Simulation summary

SnZnAu2Sr in I-4m2
functional: PET-OMAD-S (machine-learned potential)
remark: without LO-TO splitting
maximum zone-center phonon frequency (no LO-TO splitting): 158 cm-1

WNbS4 in P2/m
functional: RPA@r2SCAN
mixing enthalpy with respect to R-3m NbS2 and R-3m WS2: 7.863 meV atom⁻¹

Sn4AuSb2 in C2/m
functional: PET-OMAD-S (machine-learned potential)
Hill-averaged shear modulus GH: 12.54 GPa
modulus of elasticity (Hill average): 33.93 GPa
νH: 0.353
longitudinal wave velocity of the polycrystalline aggregate: 2.666 km/s
transverse sound velocity vt of the polycrystalline aggregate: 1.270 km/s
elastic Debye temperature θD: 140.2 K

Co3WTi4 in P4/mmm, Zr atom occupying a Ti lattice site (Zr_Ti) (next to 4 Co, 6 Ti and 4 W), 1 in 16
functional: r2SCAN
a-axis lattice constant: 3.048 Å
cell length c: 11.94 Å
⟨d⟩ from the doped site to its 14 NNs: 2.878 Å
relative variation of the volume per atom: 1.386 %

Hf2Zr2Ni3As8 in P-4m2
functional: MACE-MPA-0 (machine-learned potential)
elastic constant C44: 81.76 GPa
νH: 0.307

MgBaAsH in P3m1, (11-20) face, 6.8 Å film
functional: HSE06
slab thickness d between the centres of the outermost atoms: 6.493 Å
shortest nearest-neighbor distance: 1.801 Å

Sc6GeTe2S3 in C2
functional: r2SCAN
mean atomic volume: 20.9 Å³/atom

CaCl2 in P42/mnm, (101) face, 6.9 Å film
functional: vdW-DF
ionization potential (IP): 7.31 eV

SnGaInPt3La3 in Pm
functional: HSE06
calculated VBM–CBM gap: 0.00 eV

FeTa2B2 in P4/mbm, C atom occupying a B lattice site (C_B), 1 in 12
functional: HSE06
substitution energy E_sub: 1.17 eV

Zn2Cd4Mg2PTe7 in Cm, far pair
functional: r2SCAN
remark: doubtful: the reference from which the result counts may be unsound
E_int of the pair (< 0 for attraction): 0.020 eV

Sc2KF7 in Cmmm, Ti atom occupying a Sc lattice site (Ti_Sc), 25% Ti
functional: r2SCAN
calculated max. energy gap near EF: 4.671 eV
calculated HOMO-LUMO gap: 0.909 eV

Rh3Ru in P63/mmc, (0001) face, 4.3 Å film
functional: PET-OMat-S (machine-learned potential)
γ_surf: 2.09 J m⁻²

La2AlSi in Amm2
functional: r2SCAN+SOC
mean atomic volume: 27.6 Å³/atom

Cd2CuP2O8 in P-1, (001) surface, 19.5 Å film
functional: HISS
ionization potential (IP): 8.49 eV

Zn2AgAu2Ca in P-3m1, (10-10) face, 7.7 Å film
functional: HSE06
remark: doubtful
N(E) within ~0.2 eV of EF: 0.257 states/eV per atom

Mg6Pd2Cu in P-3m1, (11-20) surface, 9.1 Å film
functional: r2SCAN+SOC
remark: doubtful: it includes the strain energy of another functional's geometry
γ_surf: 0.93 J m⁻²

GaNi7P2 in I4/mmm, (100) face, 5.4 Å film
functional: PBEsol
work function: 4.74 eV

Cs2NaMnH6 in P-3m1, (11-20) surface, 6.2 Å film
functional: HSE06
ionization potential (IP): 2.92 eV

MnMg2O3 in C2/m, In atom occupying a Mg lattice site (In_Mg), 1 in 8
functional: LDA
remark: doubtful: it includes the strain energy of another functional's geometry
substitution energy E_sub: 4.75 eV

Hf2S in P63/mmc
functional: r2SCAN
N(E) within ~0.2 eV of EF: 0.376 states/eV per atom

PtRuO4 in P21/c, (010) face, 6.7 Å film
functional: r2SCAN+SOC
remark: doubtful: it includes the strain energy of another functional's geometry
γ_surf: 1.84 J m⁻²

Ga5ZnO8 in I-4m2, neutral Ga monovacancy (V_Ga) (4-fold site), 28-atom cell
functional: LDA
N(E) within ~0.4 eV of EF: 0.330 states/eV per atom

Mo4Co3 in P6/mmm
functional: GAM
elastic constant C33: 554.6 GPa
elastic constant C44: 120.1 GPa
νH: 0.279

ordered Sn0.5Ge0.5Se in Cm, neutral native Se interstitial (Se_i), 48-atom cell, from the pure elements
functional: r2SCAN
remark: doubtful: it includes the strain energy of another functional's geometry
formation energy: 2.11 eV

ScY3Mg2 in P4/mmm
functional: LDA
N(E) within ~0.2 eV of EF: 1.555 states/eV per atom

Sn4In2NiSc2 in Cmmm
functional: r2SCAN+rVV10
remark: doubtful: it includes the strain energy of another functional's geometry
formation energy from the elements: -0.42 eV atom⁻¹

ordered Sn0.5Ge0.5O2 in C2/m, neutral Ge monovacancy (V_Ge), 36-atom cell
functional: r2SCAN
calculated HOMO-LUMO gap: 0.329 eV

Zn2AuTi in Fm-3m, (110) face, 8.7 Å film
functional: r2SCAN
work function: 4.42 eV

CdCo4Si3 in R3
functional: PBEsol
mean atomic volume: 11.8 Å³/atom

Ga4PdIr2Ba in R-3m, (11-20) face, 8.5 Å film
functional: BEEF-vdW
work function: 4.02 eV

Ru4NiAl4Ge in Cm
functional: r2SCAN+rVV10
N(E) within ~0.4 eV of EF: 0.278 states/eV per atom